r2SCAN run on Ga₅PAs₂Sb₂ (space group Imm2, no. 44), in the In₅PAs₂Sb₂ lattice finished: mean nearest-neighbour (NN) spacing = 2.641 Å, avg. NN distance at the Ga site (4 neighbors) = 2.707 Å
r2SCAN+rVV10 run on Ge₂As₂Te₅ (space group P-3m1, no. 164), -2.25% strain along [11-20], no Poisson relaxation finished: mean nearest-neighbour (NN) spacing = 2.858 Å, shortest As–X distance (X in the first shell) = 2.798 Å, longest As bond length in the first coordination shell = 3.002 Å
HSE06 run on Cd₂GeS₄ (space group I-4, no. 82), in the Cd₂GeSe₄ lattice finished: mean nearest-neighbour (NN) spacing = 2.355 Å, avg. NN distance at the S site (3 neighbors) = 2.493 Å
r2SCAN run on zinc-blende boron monophosphide (space group F-43m, no. 216), -3.6% biaxial (111) strain at constant perpendicular cell length finished: mean nearest-neighbour (NN) spacing = 1.906 Å, shortest B–X distance (X in the first shell) = 1.906 Å, longest B bond length in the first coordination shell = 1.944 Å
r2SCAN run on Na2GeBr4 (space group Cmmm), on the lattice of Na2SnBr4 finished: mean nearest-neighbour (NN) spacing = 2.892 Å, avg. NN distance at the Ge site (6 neighbors) = 2.857 Å
r2SCAN run on FeNi2Cu (space group P4/mmm), on the lattice of FePd2Cu finished: mean nearest-neighbour (NN) spacing = 2.601 Å, avg. NN distance at the Ni site (12 neighbors) = 2.680 Å
r2SCAN run on intermetallic MoNi₂ (space group Fd-3m, no. 227), in the NbNi₂ lattice finished: mean nearest-neighbour (NN) spacing = 2.517 Å, avg. NN distance at the Mo site (16 neighbors) = 2.822 Å
r2SCAN run on Rb₂CdZrO₄ (rubidium cadmium zirconium oxide) (space group I-4, no. 82), in the K₂CdZrO₄ lattice finished: mean nearest-neighbour (NN) spacing = 2.181 Å, avg. NN distance at the Rb site (4 neighbors) = 2.756 Å
r2SCAN run on rhombohedral LaAlO3 (space group R-3c), +2.4% uniaxial strain along [1-100], other dimensions held finished: mean nearest-neighbour (NN) spacing = 2.039 Å, shortest O–X distance (X in the first shell) = 1.911 Å, longest O bond length in the first coordination shell = 1.932 Å
r2SCAN run on ScNbP₂ (scandium niobium phosphide) (space group R-3m, no. 166), in the ScZrP₂ lattice finished: mean nearest-neighbour (NN) spacing = 2.631 Å, avg. NN distance at the Nb site (6 neighbors) = 2.613 Å
HSE06 run on K2NiF4-type dibarium stannate, +1% strain along [001], no Poisson relaxation finished: mean nearest-neighbour (NN) spacing = 2.245 Å, shortest O–X distance (X in the first shell) = 2.070 Å, longest O bond length in the first coordination shell = 2.077 Å
PBEsol run on Na2LiBi (space group P63/mmc), on the lattice of Na2LiSb finished: mean nearest-neighbour (NN) spacing = 3.010 Å, avg. NN distance at the Bi site (11 neighbors) = 3.146 Å
r2SCAN run on titanium(IV) selenide (space group Fd-3m, no. 227), in the TiS₂ lattice finished: mean nearest-neighbour (NN) spacing = 2.505 Å, avg. NN distance at the Se site (3 neighbors) = 2.505 Å
r2SCAN run on InGaAl₄P₂As₄ (space group Cm, no. 8), in the InGaAl₄P₂Sb₄ lattice finished: mean nearest-neighbour (NN) spacing = 2.546 Å, avg. NN distance at the As site (4 neighbors) = 2.622 Å
HSE06 run on AgInGa₄S₄Se₄ (space group P-42m, no. 111), shear strain of +0.75% between the [110] and [001] directions finished: mean nearest-neighbour (NN) spacing = 2.400 Å, shortest In–X distance (X in the first shell) = 2.475 Å, longest In bond length in the first coordination shell = 2.478 Å
r2SCAN run on InGaAl₂N₄ (indium gallium aluminum nitride) (space group P-42m, no. 111), +2% biaxial (001) strain at constant perpendicular cell length finished: mean nearest-neighbour (NN) spacing = 1.970 Å, shortest In–X distance (X in the first shell) = 2.141 Å, longest In bond length in the first coordination shell = 2.141 Å
r2SCAN run on scheelite-type scandium orthovanadate, +1.5% biaxial (001) strain at constant perpendicular cell length finished: mean nearest-neighbour (NN) spacing = 1.817 Å, shortest V–X distance (X in the first shell) = 1.734 Å, longest V bond length in the first coordination shell = 1.734 Å
r2SCAN run on D019 Fe₃Sn, shear strain of +1.8% between the [11-20] and [0001] directions finished: mean nearest-neighbour (NN) spacing = 2.544 Å, longest Fe bond length in the first coordination shell = 3.006 Å
r2SCAN run on intermetallic RuPt₂Al₄ (space group R-3m, no. 166), +2% strain along [0001], no Poisson relaxation finished: mean nearest-neighbour (NN) spacing = 2.568 Å, shortest Ru–X distance (X in the first shell) = 2.598 Å, longest Ru bond length in the first coordination shell = 2.999 Å
r2SCAN run on intermetallic CaTiZnGa (space group F-43m, no. 216), in the CaScZnGa lattice finished: mean nearest-neighbour (NN) spacing = 3.013 Å, avg. NN distance at the Ti site (8 neighbors) = 3.013 Å
r2SCAN run on TiGeSi₂O₈ (space group Immm, no. 71), +1.6% biaxial (001) strain at constant perpendicular cell length finished: mean nearest-neighbour (NN) spacing = 1.834 Å, shortest Ge–X distance (X in the first shell) = 1.890 Å, longest Ge bond length in the first coordination shell = 1.953 Å
HSE06 run on vacancy-ordered double perovskite Cs2TeBr6 (space group Fm-3m), on the lattice of Cs2TeCl6 finished: mean nearest-neighbour (NN) spacing = 2.932 Å, mean first-shell distance ⟨R⟩ for the Br site = 2.685 Å
r2SCAN run on TaSi (tantalum silicide) (space group I4₁md, no. 109), in the TaAs lattice finished: mean nearest-neighbour (NN) spacing = 2.593 Å, avg. NN distance at the Si site (6 neighbors) = 2.616 Å
r2SCAN run on Heusler Co2MnGa (space group Fm-3m), +2% biaxial strain in the (111) plane, other dimensions held finished: mean nearest-neighbour (NN) spacing = 2.457 Å, shortest Ga–X distance (X in the first shell) = 2.457 Å, longest Ga bond length in the first coordination shell = 2.502 Å
r2SCAN run on CaZnBr2 (space group R-3m), on the lattice of CaHgBr2 finished: mean nearest-neighbour (NN) spacing = 3.179 Å, avg. NN distance at the Zn site (12 neighbors) = 4.118 Å
rVV10 run on Ti₄S₅Se₃ (space group Pm, no. 6), in the Zr₄S₅Se₃ lattice finished: mean nearest-neighbour (NN) spacing = 2.436 Å, avg. NN distance at the Ti site (6 neighbors) = 2.568 Å
r2SCAN run on intermetallic HfZrMo₄ (space group F-43m, no. 216), in the HfZrCo₄ lattice finished: mean nearest-neighbour (NN) spacing = 2.549 Å, avg. NN distance at the Mo site (6 neighbors) = 2.411 Å
PBEsol run on Cr2FeAl (space group Pmmm), +2.4% biaxial strain in the (001) plane, other dimensions held (remark: doubtful) finished: mean nearest-neighbour (NN) spacing = 2.476 Å, shortest Al–X distance (X in the first shell) = 2.476 Å, longest Al bond length in the first coordination shell = 2.964 Å
HSE06 run on chalcopyrite copper aluminum sulfide, +3% biaxial (110) strain at constant perpendicular cell length finished: mean nearest-neighbour (NN) spacing = 2.312 Å, shortest Al–X distance (X in the first shell) = 2.290 Å, longest Al bond length in the first coordination shell = 2.302 Å
r2SCAN run on intermetallic AlSn₃Cu₂ (space group Fmm2, no. 42), -3.6% strain along [010], no Poisson relaxation finished: mean nearest-neighbour (NN) spacing = 2.714 Å, shortest Sn–X distance (X in the first shell) = 2.735 Å, longest Sn bond length in the first coordination shell = 3.490 Å
r2SCAN run on Mo₄GaC₂As (space group P-6m2, no. 187), in the V₄GaC₂As lattice finished: mean nearest-neighbour (NN) spacing = 2.189 Å, avg. NN distance at the Mo site (3 neighbors) = 2.067 Å
r2SCAN run on Ta₂CuAs₄ (tantalum copper arsenide) (space group P-4m2, no. 115), in the Zr₂CuAs₄ lattice finished: mean nearest-neighbour (NN) spacing = 2.586 Å, avg. NN distance at the Ta site (10 neighbors) = 2.874 Å